First-principles data

Y3SnSe2 [P-3m1, trigonal] by DFT-r2SCAN → density 5.73 g/cm³, cohesive energy 5.07 eV/atom, states at Fermi level 0.341 per eV per atom
NaBaHfSbO6(001) [P21/m, monoclinic] by DFT-r2SCAN → surface energy 1.23 J/m²